Calculated properties

## molybdenum diselenide, nanosheet, two layers, parallel, Se over a hollow
PBE+SOC results
calculated E_gap: 1.1 eV